Calculated properties

Crystal & Space group & Method & Result & lab value \\
\hline
orthorhombic MnFeB$_{4}$ (manganese iron boride) & Cmmm & DFT-r2SCAN & ΔE$_{f}$ -0.1 eV per atom & - \\
orthorhombic aluminium orthophosphate & Imma & DD-RSH-CAM & calculated bandgap energy 9.3 eV & AlPO4 (phase not stated): optical gap = 8.1 eV \\
monoclinic TlRuO$_{4}$ (thallium ruthenium oxide) & P2$_{1}$/c & r²SCAN+U & ΔE$_{f}$ -0.9 eV per atom & - \\
orthorhombic Ni$_{14}$O$_{13}$F$_{2}$ & Immm & r²SCAN+U+rVV10 & shear modulus G 95 GPa; Young's modulus 243 GPa & - \\
CoRhTe$_6$Zr & P$\bar{3}$1m & r²SCAN+rVV10 & ΔE$_{f}$ -0.5 eV per atom & - \\
orthorhombic intermetallic Mn$_{2}$FeGa(1 1 0) surface & Imm2 & DFT-r2SCAN & WF 4.2 eV & - \\
monoclinic Ag$_{2}$TeO$_{2}$ & P2$_{1}$ & r²SCAN+rVV10 & density 7.67 g/cm^3; decomposition energy ΔE$_{d}$ (compound minus competing phases) 188 meV per atom; E$_{coh}$ 3.39 eV per atom; total density of states (TDOS) at E$_{F}$ 0.20 per eV per atom & - \\
Pd2CuHg & P4/mmm & DFT-r2SCAN & shear modulus G 43 GPa; Young's modulus 118 GPa & - \\
brownmillerite-type C2A & - & DFT-r2SCAN & V/N 11 A^3/atom & - \\
monoclinic Li$_{22}$Cu$_{4}$O$_{13}$ (lithium copper oxide) & C2/m & DFT-r2SCAN & incompressibility 89 GPa & - \\
triclinic Cr$_{5}$In$_{3}$Si$_{2}$ (chromium indium silicide) & P$\bar{1}$ & DFT-r2SCAN & ΔE$_{f}$ 0.0 eV per atom & - \\
CaFeRuO4 & P21/m & r²SCAN+U & density 5.72 g/cm^3; decomposition energy ΔE$_{d}$ (compound minus competing phases) 90 meV per atom & - \\